formula, symmetry, system, functional, calculated energy of the lowest optically active exciton (with Eg from G0W0) [eV]
hexagonal Cs2SnGe3O9, "P63/m, no. 176", gap: G0W0, "the Bethe-Salpeter equation (on r2SCAN's bands, from G0W0's gap)", 5.62